First-principles data

crystal; case; method; remark; result
a-InGaZnO₄ surface at a coverage of 6.9 OH/nm²; band of the antisymmetric Zn-O stretch of O bonded to Hf and two Zn (one mode per cell) at the reacting site before the step O-H* + O-HfCl3* → (O)2HfCl2* + HCl (earlier: HfCl4 binds at O-H and loses Cl as HCl), simulation cell of 1.2 nm²; GGA-PBEsol; "not checked against measurements; one small patch, and a learned potential made the glass; less sure, as it couples to atoms that were held; rough, from few k-points"; infrared band strength per cell, summed over the two in-plane axes 110 km/mol
amorphous In-Ga-Zn oxide (In:Ga:Zn = 3:1:2); "In atom (with a share of the trapped electrons; neighbours O at 2.23, 2.34, 2.36 and 2.60 Å; nearest metal In at 3.09 Å; 1.5 Å from the defect) at an O vacancy with one H 4.4 Å away (charge -1; as H on metal; the missing O was bonded to 3 In; the metals nearest to the vacant site are In at 1.5 Å, In at 2.2 Å, Ga at 2.5 Å, In at 2.7 Å and In at 3.5 Å)"; LAK on r2SCAN geometries; "such values missed their lab check, which had only other elements; a learned potential made the glass; it may ionize in a larger cell; metals trap two of the electrons, and in HSE06 such forms are almost never as stable as charge +1; includes a lasting rearrangement of the glass"; "¹¹⁵In quadrupolar coupling constant C_Q -304 MHz; electric-field-gradient (EFG) asymmetry η 0.56"
TiO₂-terminated tetragonal SrTiO₃(001), initially bare, with 0.8 O per nm² each replaced by 2 F; reaction O(surface) + 2 HF(g) → 2 F(surface) + H2O(g), cell area 1.21 nm²; RPBE//r2SCAN+rVV10; not checked against measurements; mean energy change of the reaction on going from zero to this coverage -2.17 eV
amorphous gallium-zinc oxide (2:1 Ga:Zn); "O atom (bonded to 3 Ga; 3.36 Å from the defect) at an O vacancy (charge +2; the missing O was bonded to 2 Ga and 1 Zn; nearest metals Zn at 1.9 Å, Ga at 1.9 Å, Ga at 3.0 Å, Zn at 3.3 Å and Ga at 3.5 Å)"; LAK on r2SCAN geometries; "such values missed their lab check; a learned potential made the glass"; ¹⁷O quadrupole coupling C_Q (eQV_zz/h) 4.60 MHz
diffusion of the pair of substitutional Sn and a vacancy on Ni sites along the (110) twin boundary in MnP-type NiSi; -; r²SCAN; "not checked against measurements; the defect's lowest form includes an antisite, and might come apart"; segregation energy relative to the same defect in bulk NiSi (negative = favourable) -1.15 eV
CCCH₂O/Ir(100) adsorption system; -; r2SCAN+rVV10//rev-vdW-DF2; the same calculation in rev-vdW-DF2 missed its lab check; formation energy relative to CH₄(g), H₂O(g) and H₂(g) 3.59 eV
SiHCl₃* → SiCl₃* + H* on C-precovered, Si-terminated Mo₃Si(110) (8.9 C/nm²); A = 1.35 nm²; RPBE//rev-vdW-DF2; "the surface itself rearranges; an adsorbed state may be short-lived; may include a further rebuilding of the surface"; Ea,rev (from separately adsorbed products) 1.71 eV
amorphous In-Ga oxide (In:Ga = 2:1); "O atom (bonded to 3 In and 1 Ga; 3.71 Å from the defect) at an O vacancy (charge 0; the missing O was bonded to 4 In; nearest metals In at 1.7 Å, In at 1.9 Å, In at 2.3 Å, In at 2.4 Å and Ga at 3.5 Å)"; r²SCAN; "such values missed their lab check; a learned potential made the glass; it may ionize in a larger cell"; "¹⁷O quadrupole coupling C_Q (eQV_zz/h) 3.34 MHz; electric-field-gradient (EFG) asymmetry η 0.32"